{"formula": "K₂TlPaS₄", "sg": "P2/m", "xc": "r2SCAN+rVV10", "density-of-states mass of conduction electrons [m_e]": 12, "300 K effective density of conduction-band states N_C [cm⁻³]": 1e+21, "energy separation between the two lowest conduction bands [eV]": 0.04, "hole effective mass [m_e]": 0.78, "hole DOS mass m_dh [m_e]": 1.0, "effective density of states for holes at T = 300 K [cm⁻³]": 2.5e+19}
{"formula": "Na3Tl3SnCl8", "sg": "R-3m", "xc": "r2SCAN+rVV10", "density-of-states mass of conduction electrons [m_e]": 0.59, "300 K effective density of conduction-band states N_C [cm⁻³]": 1.1e+19, "energy separation between the two lowest conduction bands [eV]": 0.61, "hole effective mass [m_e]": 3.5, "hole DOS mass m_dh [m_e]": 9.1, "effective density of states for holes at T = 300 K [cm⁻³]": 6.9e+20}
{"formula": "Ba2SnTe3", "sg": "C2/c", "xc": "r2SCAN+rVV10", "density-of-states mass of conduction electrons [m_e]": 1.5, "300 K effective density of conduction-band states N_C [cm⁻³]": 4.8e+19, "energy separation between the two lowest conduction bands [eV]": 0.08, "hole effective mass [m_e]": 1.7, "hole DOS mass m_dh [m_e]": 4.0, "effective density of states for holes at T = 300 K [cm⁻³]": 2e+20}
{"formula": "rubidium tetrafluoroborate", "sg": "Pnma", "xc": "DFT (r2SCAN)", "density-of-states mass of conduction electrons [m_e]": 0.57, "300 K effective density of conduction-band states N_C [cm⁻³]": 1.1e+19, "energy separation between the two lowest conduction bands [eV]": 1.60, "hole DOS mass m_dh [m_e]": 42, "effective density of states for holes at T = 300 K [cm⁻³]": 6.8e+21, "energy separation between the two highest valence bands [eV]": 0.00}